Ga4AlBAs6 [P3m1] by PET-MAD-S 1.6 (machine-learned potential) => elastic constant C44 41.82 GPa, Poisson's ratio (Hill average) 0.237, Vickers hardness (empirical estimate) 6.883 GPa, longitudinal speed of sound in a polycrystal 5.148 km/s, transverse speed of sound in a polycrystal 3.022 km/s, elastic Debye temperature 360.1 K